When a manganese dopant on a zirconium site in orthorhombic perovskite PbZrO3 [Pbam, No. 55] is calculated with r2SCAN, the QTAIM charge of the Mn atom with the defect in the +3 charge state is 2.02 e, the QTAIM charge of the Mn atom with the defect in the 0 charge state is 1.99 e, the QTAIM charge of the Mn atom with the defect in the -1 charge state is 1.81 e and the QTAIM charge of the Mn atom with the defect in the -2 charge state is 1.52 e.
When Mn on As's site in α-As2Te3 [C2/m] (on the 4i site with 6 Te neighbours at a mean 2.88 Å) is calculated with r²SCAN+rVV10, the QTAIM charge of the Mn atom with the defect in the +1 charge state is 0.87 e, the QTAIM charge of the Mn atom with the defect in the 0 charge state is 0.92 e and the QTAIM charge of the Mn atom with the defect in the -1 charge state is 0.96 e.